Calculated properties

formula	symmetry	system	method	remark	result
InB₅N₅P	P3m1, no. 156	-	r2SCAN+D3(BJ)	-	density 3.578 g/cm3; mean NN distance 1.699 Å; lattice parameter along the a axis 2.606 Å; c 21.30 Å; average In-site bond length (3 nearest neighbors) 2.300 Å
Gd2TiAlO6	Fm-3m	-	DFT-PBEsol	-	highest spin moment of any atom 6.539 μ_B
MnPtCo₆	P4/mmm, no. 123	+3.38% shear strain between [001] and [100]	PET-OMat-S (machine-learned potential)	not the ground state	strain-induced change in total energy 4.960 meV per atom; σ_shear 3.987 GPa
Ag₃Sb	Pm-3m, no. 221	-	DFT-PBEsol	doubtful	average Fermi velocity 10.67 10⁵ m/s
AlB₂N₂P	Imm2, no. 44	-	DFT-PBEsol	-	near-Fermi-level density of states (DOS, window half-width ≈ 0.2 eV) 0.096 states/eV per atom
beta-Ni₃Sb	Fm-3m, no. 225	-	PET-OMat-S (machine-learned potential)	-	lowest ω_opt(Γ) (< 0 if imaginary) 160.5 cm-1
RhCu2Al6	C2/m	at 15 GPa	TPSS	doubtful	near-Fermi-level density of states (DOS, window half-width ≈ 0.2 eV) 0.257 states/eV per atom
Sn₄S₅TeSe₂	Cm, no. 8	-	HSEsol	-	theoretical smallest valence-to-conduction band gap at the same k-point 0.684 eV